Calculated properties

We ran GW (G₀W₀@PBEsol) on ScTaO₄ in Cmmm (in the AlTaO₄ lattice) and found that its computed band gap is 4.30 eV.